{"compound": "gas-phase ion-pair formation e⁻ + GaCl2(NEt2) → GaCl(NEt2)⁺ + Cl⁻ + e⁻", "method": "r²SCAN-D4//ωB97X-D3(BJ)", "remark": "not checked against measurements", "thermodynamic threshold energy at 0 K [eV]": 7.45}
{"compound": "a 2-atom Rh cluster on Si(100)-(2×1), with one NH2 and one H on each dimer, and every NH2 on the same side of the row", "system": "lowest form found, including any reaction with the surface", "method": "r²SCAN+rVV10", "remark": "this method missed its lab check; may include a change of the surface itself; an atom lies within the surface; it reacts with the surface, and a lower structure may well be missing", "−E_form per atom of the adsorbed cluster, relative to isolated adatoms (positive = stable) [eV]": 0.23, "energy per atom above the bulk-metal reference [eV]": 0.67, "Eb/n relative to isolated gas-phase atoms (positive = bound) [eV]": 5.12}
{"compound": "amorphous multicomponent oxide with In, Ga and Zn cations in a mole ratio of 1:4:1", "system": "Ga atom (bonded to 4 O; 3.71 Å from the defect) at interstitial H (charge -1; as a hydroxyl; nearest metals Ga at 2.6 Å, In at 2.7 Å, In at 2.8 Å, In at 2.9 Å and Zn at 2.9 Å)", "method": "DFT-r2SCAN", "remark": "such values missed their lab check; a learned potential made the glass; metals trap two of the electrons, and in HSE06 such forms are almost never as stable as charge +1; includes a lasting rearrangement of the glass", "gallium-71 quadrupolar coupling C_Q [MHz]": -17.5, "quadrupolar asymmetry parameter ηQ": 0.81}
{"compound": "InGaZnO4 in a low-density amorphous state at 5.53 g/cm³", "system": "O atom (bonded to 2 In and 1 Ga; 3.82 Å from the defect) at an O vacancy holding two H (charge +2; as one H on metal and a hydroxyl; the missing O was bonded to 1 In, 1 Ga and 1 Zn; nearest metals Zn at 1.9 Å, In at 2.1 Å, Ga at 2.7 Å, Zn at 3.4 Å and Zn at 3.4 Å)", "method": "DFT-r2SCAN", "remark": "not checked against measurements; a learned potential made the glass; without the cell's charged background, about 0.2 eV higher per unit of positive charge; with the core hole its sign may differ", "ΔEB(O 1s, initial state) with respect to the pristine-film O average [eV]": 0.18, "O 1s binding energy shift without final-state effects, relative to the same atom in the absence of the defect [eV]": 0.22}
{"compound": "hydroxyl-covered (0001) face of alpha-Al2O3 with 15.3 bridged OH groups/nm²", "system": "band of the rock of CH3 bonded to N (mixed with the bend of OH bonded to two Al; the 2nd highest in wavenumber of 3 such; 2 modes per cell) at the reacting site after the step O-H* + SiMe2(NMe2)2 → O-SiMe2(NMe2)* + HNMe2, 1.4 nm² per periodic cell", "method": "DFT-PBEsol", "remark": "not checked against measurements; the product may have lower forms", "per-cell infrared absorption intensity for light polarized normal to the surface [km/mol]": 1.9}
{"compound": "InEt3 adsorbed on bare β-Ga2O3(010)", "system": "coverage 0.73 per nm², reacted: split into InC4H10 (on O) and C2H5 (on Ga), 1 In-C bond opened", "method": "ωB97M-V//r²SCAN+rVV10", "remark": "not checked against measurements; the surface is metastable, as it has a lower form; other products may be lower", "reactive adsorption energy relative to the gas-phase molecule (negative = exothermic) [eV]": -3.97}
{"compound": "oxygen interstitial (O_i) in amorphous In-Zn oxide with In:Zn = 5:1", "system": "at a site where it rests at charge 0 as a peroxide ion, with O bonded to In at 2.31 Å, In at 2.36 Å, In at 2.42 Å, and O bonded to Zn at 2.06 Å, In at 2.20 Å, In at 2.39 Å, Fermi level at the conduction band minimum, against ½O2", "method": "DD-PBE0", "remark": "a learned potential made the glass; not checked against measurements, and a related check on crystals missed; one site in one model", "energy of formation for charge state 0 [eV]": 0.45, "energy of formation for charge state -2 [eV]": -0.73}
{"compound": "zincblende Si0.5Ge0.5", "system": "Ni-on-Si substitution (NiSi), alloy with ordered site occupancy, spin-only moment 2 μ_B at charge state 0, 1 μ_B at charge state -1", "method": "DFT-r2SCAN", "remark": "the same atoms are lower as another defect; the spin is unsure; such values missed their lab check", "reorganisation energy λ for q = 0, starting at the q = -1 equilibrium geometry [eV]": 0.14, "Huang–Rhys factor on the q = 0 potential energy surface, starting from the q = -1 structure": 12, "effective phonon energy at charge 0, 0/-1 configuration coordinate [meV]": 11, "reorganisation energy λ for q = -1, starting at the q = 0 equilibrium geometry [eV]": 0.05, "Huang–Rhys factor on the q = -1 potential energy surface, starting from the q = 0 structure": 3.7, "effective phonon energy at charge -1, 0/-1 configuration coordinate [meV]": 13}
{"compound": "the gas-phase dissociative ionization e⁻ + HfClBr → HfCl + Br⁺ + 2 e⁻", "method": "PBE0-D3(BJ)//ωB97X-D3(BJ)", "remark": "not checked against measurements; includes a large, rough spin-orbit shift", "thermodynamic threshold energy at 0 K [eV]": 16.34}
{"compound": "zinc blende AlN co-doped with 16.7% Mg and 16.7% Si on the cation sites", "system": "zero external stress, random alloy modelled by one Al32Mg8Si8N48 SQS", "method": "DFT-PBEsol", "remark": "the same calculation in HSE06 missed its lab check", "calculated bandgap (counting any defect levels) [eV]": 2.5}
{"compound": "lone Pb atom on a substrate-free pristine 1T-TiS2 single layer", "method": "rev-vdW-DF2 on r²SCAN+rVV10 geometries", "remark": "the same calculation in r2SCAN+rVV10 missed its lab check", "binding energy at the global-minimum site with respect to the free atom, positive if bound [eV]": 3.40, "transition-state energy relative to the isolated atom, for passage through the sheet [eV]": 1.34}
{"compound": "dissociative electron ionisation of an isolated GaCl(OH)2 molecule into Ga(OH)2⁺, atomic chlorine and 2 outgoing electrons", "method": "CCSD(T)//ωB97X-D3(BJ)", "remark": "not checked against measurements", "thermodynamic threshold energy at 0 K [eV]": 12.09}